Simulation summary

Task: estimate the HSE06 hybrid DFT result for the (110) surface of MgScRhPd (F-43m) (4.5 Å film).
Answer: calculated bandgap 0.00 eV

Q: What does GGA-PBEsol give for a (112̄0)-oriented CdZn₄SeTe₄ surface (No. 160) (8.6 Å film)?
A: The electron affinity (EA) is 3.65 eV.

Q: What does r2SCAN meta-GGA give for a (110)-oriented Fr₂NiCl₆ surface (No. 225) (14.5 Å film)?
A: The surface energy σ is 0.13 J m⁻².

Q: What does r2SCAN meta-GGA give for a neutral interstitial N atom (Nᵢ) in Mo₂Rh₅Co (No. 38) (32-atom cell)?
A: The N(E) within ~0.4 eV of E_F is 0.718 states/eV per atom, the DOS spin polarization near E_F is 2.12 % and the maximum site-projected spin moment is 1.666 μB.

Q: What does MACE-MPA-0 (machine-learned potential) give for Ti₂Co₃Ga (No. 164)?
A: The G_H is 67.70 GPa, the modulus of elasticity (Hill average) is 180.1 GPa, the second-order elastic constant C11 is 296.6 GPa, the second-order elastic constant C12 is 130.7 GPa, the second-order elastic constant C13 is 107.7 GPa and the second-order elastic constant C33 is 307.0 GPa.

Q: What does DD-RSH-CAM give for HfTiSi₂O₈ (No. 44)?
A: The calculated bandgap is 5.02 eV.

Task: estimate the MACE-MPA-0 (machine-learned potential) result for a neutral C vacancy defect (Vac(C)) in Al₄CN₂O (No. 121) (40-atom cell, from the pure elements).
Answer: ΔE_f 2.46 eV

Task: estimate the HSE06 hybrid DFT result for a (001) thin film of VPd (about 12 Å thick, with Ni for the outermost Pd).
Answer: electron work function 5.09 eV

Task: estimate the GGA-PBEsol result for a (010)-oriented ZrTiN surface (No. 59) (10.3 Å film).
Answer: electron work function 3.28 eV

Q: What does MS0 give for a Bi dopant on a Sb site (Bi(Sb)) (4-fold site) in Sr₂PdCu₄Sb₃ (No. 21) (1 in 9) (remark: doubtful: it includes the strain energy of another functional's geometry)?
A: The substitution energy E_sub is 0.54 eV.

Q: What does HSEsol give for the (101) surface of Co3Si (I4/mcm) (6.0 Å film)?
A: The N(E) within ~0.2 eV of E_F is 0.284 states/eV per atom, the DOS spin polarization near E_F is 23.54 % and the maximum site-projected spin moment is 2.094 μB.

Task: estimate the HSE06 hybrid DFT result for a neutral B vacancy defect (Vac(B)) in W₃B₂ (No. 127) (30-atom cell).
Answer: N(E) within ~0.4 eV of E_F 0.347 states/eV per atom

Q: What does HSE06 hybrid DFT give for Li₆TaNbO₈ (No. 2) (remark: doubtful: it includes the strain energy of another functional's geometry)?
A: The alloy formation enthalpy from the C2/m parent compounds Li₃TaO₄ and Li₃NbO₄ is 0.106 meV per atom.

Q: What does GGA-PBEsol give for a neutral Mn-on-Pd antisite (site 1 of 5) in MgMnPd14 (P4/mmm) (32-atom cell)?
A: The N(E) within ~0.4 eV of E_F is 1.104 states/eV per atom, the DOS spin polarization near E_F is 1.28 %, the net magnetic moment of the simulation cell (spin only) is 15.57 μB and the maximum site-projected spin moment is 3.984 μB.

Task: estimate the BEEF-vdW result for CoGa2 (Fm-3m).
Answer: average volume per atom 15.4 Å³/atom

Task: estimate the HISS result for a neutral Au-on-Zr antisite defect (Au(Zr)) (14-fold site) in Zr₄PdAu (No. 123) (24-atom cell).
Answer: N(E) within ~0.4 eV of E_F 0.614 states/eV per atom

Task: estimate the GGA-PBEsol result for Zr₈Al₂C₃N₃ (No. 164).
Answer: N(E) within ~0.4 eV of E_F 0.279 states/eV per atom

Q: What does HSE06 hybrid DFT give for As substituting for Te (next to 1 Ti and 2 Zr) in a sheet of Zr3TiTe8 (1 in 24) (remark: doubtful: it includes the strain energy of another functional's geometry)?
A: The substitution energy E_sub is 0.83 eV.

Q: What does BEEF-vdW give for YRuSi (Pnma)?
A: The N(E) within ~0.4 eV of E_F is 0.688 states/eV per atom.

Q: What does HSE06 hybrid DFT give for the (101) surface of CoAuSn4 (P4/mmm) (7.4 Å film)?
A: The N(E) within ~0.2 eV of E_F is 0.354 states/eV per atom.

Task: estimate the GGA-PBEsol result for the (11-20) surface of VCoSi (P63mc) (7.7 Å film).
Answer: surface energy σ 2.86 J m⁻²

Q: What does HSE06 hybrid DFT give for a Se dopant on a Zn site (Se(Zn)) in sanmartinite (ZnWO₄) (1 in 4)?
A: The cell parameter a is 4.851 Å, the b-axis length is 6.373 Å, the cell length c is 4.899 Å, the mean distance between the dopant and its 6 nearest neighbours is 2.439 Å and the change in cell volume per atom is 12.46 %.

Task: estimate the GGA-PBEsol result for a (001) thin film of EuCrO₃ (about 8 Å thick, with Se for the outermost O).
Answer: electron work function 5.50 eV

Q: What does r2SCAN meta-GGA give for CrMoFe (No. 65) (remark: doubtful)?
A: The average volume per atom is 13.0 Å³/atom.

Task: estimate the r2SCAN meta-GGA result for a neutral As-on-Ga antisite defect (As(Ga)) (site 2 of 3) in In₅Ga₃As₅Sb₃ (No. 8) (48-atom cell, from the pure elements).
Answer: ΔE_f 1.60 eV

Q: What does GGA-PBEsol give for an Al dopant on a Si site (Al(Si)) in Hf₃Si₂ (No. 127) (1 in 12)?
A: The substitution energy E_sub is 1.36 eV.

Task: estimate the HSE06 hybrid DFT result for a (100)-oriented ScCuSSe surface (No. 12) (12.4 Å film).
Answer: calculated bandgap 1.70 eV

Task: estimate the GGA-PBEsol result for a neutral Ta vacancy defect (Vac(Ta)) in TaPt₂ (No. 71) (27-atom cell, Ta-rich).
Answer: ΔE_f 3.77 eV

Task: estimate the PET-OMat-S (machine-learned potential) result for a Pb dopant on an In site (Pb(In)) in InAl₇As₈ (No. 25) (1 in 4).
Answer: substitution energy E_sub 1.12 eV

Q: What does r2SCAN meta-GGA give for a (110)-oriented W₂Mo₁₃ surface (No. 2) (8.4 Å film) (remark: doubtful: a label or description may not fit the structure that was computed)?
A: The electron work function is 3.66 eV.

Task: estimate the GGA-PBEsol result for Ce substituting for Sr in SrSnO3 (Imma) (25% Ce) (remark: doubtful: the moment doesn't fit the electron count, so bands are partly filled on this k-mesh).
Answer: net magnetic moment of the simulation cell (spin only) 1.039 μB and maximum site-projected spin moment 0.914 μB

Task: estimate the GGA-PBEsol result for CsLiGeF6 (C2).
Answer: onset energy of strong light absorption (abs. coeff. 10/μm) 7.030 eV, optical reflectance for 589 nm light 3.553 %, optical constant n at 589 nm 1.464, optical constant k at λ = 589 nm 0.000, optical constant n at 193 nm 1.666 and optical constant k at λ = 193 nm 0.018